| Crystal | Space group | Case | Method | Result |
|---|---|---|---|---|
| LiNbO3-type NiO3Ti | - | +2% biaxial strain in the (0001) plane | rigid-ion Morse (force field) | total energy per atom referenced to zero strain 9.868 meV per atom; average of the two in-plane principal stresses (tension taken as positive) 7.579 GPa |
| As6In10P3Sb | P1, No. 1 | +4.5% shear strain between [001] and [100] | SevenNet-l3i5 (machine-learned potential) | total energy per atom referenced to zero strain 5.216 meV per atom; τ_shear 1.277 GPa |
| Co2Mn3Ni | P4/mmm, No. 123 | +0.8% biaxial strain in the (001) plane | PET-OMat-S (machine-learned potential) | total energy per atom referenced to zero strain 1.080 meV per atom; average of the two in-plane principal stresses (tension taken as positive) 1.825 GPa |
| L12 Ni3Fe | Pm-3m | +2.4% biaxial strain in the (001) plane, other dimensions held | CHGNet 0.3.0 (machine-learned potential) | total energy per atom referenced to zero strain 9.678 meV per atom; average of the two in-plane principal stresses (tension taken as positive) 6.097 GPa |
| GeNi2Pt2Si3 | Pm, No. 6 | +1.6% biaxial strain in the (001) plane | PET-OMat-S (machine-learned potential) | total energy per atom referenced to zero strain 4.753 meV per atom; average of the two in-plane principal stresses (tension taken as positive) 3.324 GPa |
| HfTiO4 | P-421m | +1% uniaxial strain along [100] | PET-OMAD-S (machine-learned potential) | total energy per atom referenced to zero strain 0.304 meV per atom; σ (uniaxial, tension positive) 1.171 GPa |
| Ge3O8Si | Cmmm, No. 65 | +3% biaxial strain in the (001) plane | PBEsol | total energy per atom referenced to zero strain 17.21 meV per atom; average of the two in-plane principal stresses (tension taken as positive) 9.779 GPa |
| SnGe2Si3N8 | Pm | -1% uniaxial strain along [010] | PET-OMat-S (machine-learned potential) | total energy per atom referenced to zero strain 1.357 meV per atom; σ (uniaxial, tension positive) -3.669 GPa |
| CdS2Zn | P3m1, No. 156 | -3.6% uniaxial strain along [0001] | PET-OMat-S (machine-learned potential) | total energy per atom referenced to zero strain 8.372 meV per atom; σ (uniaxial, tension positive) -3.128 GPa |
| GeO8Si2W | C2/m, No. 12 | +0.5% uniaxial strain along [010] | PET-OMat-S (machine-learned potential) | total energy per atom referenced to zero strain 0.287 meV per atom; σ (uniaxial, tension positive) 1.984 GPa |
| AlAs3Ga2 | Imm2, No. 44 | +1.6% biaxial strain in the (001) plane | GFN1-xTB (tight binding) | total energy per atom referenced to zero strain 2.875 meV per atom; average of the two in-plane principal stresses (tension taken as positive) 1.182 GPa |
| Ge2SiSn | P3m1, No. 156 | +1.6% biaxial strain in the (0001) plane, other dimensions held | PET-OMat-S (machine-learned potential) | total energy per atom referenced to zero strain 5.167 meV per atom; average of the two in-plane principal stresses (tension taken as positive) 1.968 GPa |
| PtS | P42/mmc | +1.5% biaxial strain in the (001) plane | PBEsol | total energy per atom referenced to zero strain 4.064 meV per atom; average of the two in-plane principal stresses (tension taken as positive) 2.356 GPa |
| AgCZr2 | P63/mmc, No. 194 | +1% biaxial strain in the (0001) plane | PET-OMat-S (machine-learned potential) | total energy per atom referenced to zero strain 2.252 meV per atom; average of the two in-plane principal stresses (tension taken as positive) 2.051 GPa |
| zircon-type YAsO4 | I41/amd | +1.6% uniaxial strain along [100] | PET-MAD-S 1.6+D3(BJ) (machine-learned potential) | total energy per atom referenced to zero strain 2.224 meV per atom; σ (uniaxial, tension positive) 3.339 GPa |
| BaO6SnSrTi | F-43m, No. 216 | -4.5% biaxial strain in the (001) plane, other dimensions held | rigid-ion Morse (force field) | total energy per atom referenced to zero strain 71.39 meV per atom; average of the two in-plane principal stresses (tension taken as positive) -22.10 GPa |